Computed values

Calculations on a C atom (in C2H6Ga; bonded to 3 H and Ga; one of 2 alike) of the adsorbed product of the step GaMe3 → GaMe2* + Me* on pristine aluminum (111) substrate (coverage 0.91 per nm²) with r2SCAN ΔSCF on r2SCAN+rVV10 geometries (remark: not checked against measurements; the product may have lower forms) yield a chemical shift ΔEb of the C 1s core level, vacuum-referenced by adding the adsorbate-free surface's work function, relative to C bound to 3 H and Ga in an isolated Ga(CH3)3 molecule of -2.07 eV, an initial-state part of the C 1s shift (relative to C bonded to 3 H and Ga in gaseous GaMe3, after adding the adsorbate-free surface's work function) of 0.36 eV and a final-state (screening) part of the C 1s shift (relative to C bonded to 3 H and Ga in gaseous GaMe3, after adding the adsorbate-free surface's work function) of -2.43 eV. Calculations on the reaction GaCl(g) + H* → GaHCl* (insertion in a surface bond) at a surface N atom on H-covered InN(000-1) surface (H on three top atoms in four, 1.30 nm² cell) with r2SCAN+rVV10 yield a ΔE_ZPE of the intrinsic activation barrier (adsorbed state → TS) of -0.17 eV, a zero-point energy correction to the transition-state energy relative to the separated reactants of -0.14 eV, a zero-point energy correction to the adsorption energy before reaction of 0.02 eV and a ΔZPE of reaction (separated reactants → product) of -0.08 eV. Calculations on HCO adsorbed on the Ru(10-15) surface with 1.8 preadsorbed acetylacetonate ligands per nm² (1.69 nm² cell, acac: acetylacetonate) with r2SCAN+rVV10//rev-vdW-DF2 (remark: the same calculation in rev-vdW-DF2 missed its lab check on clean surfaces) yield a formation energy taking CH4(g), H2O(g) and H2(g) as reference states of 0.59 eV. With LDA, we obtain for monoclinic Hf0.5Zr0.5O2, space group P21/c, doped with thulium (6.25% of cation sites) and containing 1.56% compensating oxygen vacancies (stress-free, one quasi-random Hf15Zr15Tm2O63 cell) a direction-averaged clamped-strain static permittivity of 18.0, an ε_min^S (static, smallest principal value) of 15.1, an intermediate principal static κ at fixed strain of 18.5 and a highest principal component of the static clamped-strain permittivity of 20.2.